| Compound | Space group | System | Functional | Remark | Displacement of Si from the lattice site in charge state +6 [angstrom] |
|---|---|---|---|---|---|
| HfZrO₄ | P1̄ | Si_{O}, at the 2i position of the ordered alloy, a site surrounded by 1 Hf, 2 Zr and 1 O atoms at 2.20 Å on average | DD-RSH-CAM | this charge state isn't settled | 1.54 |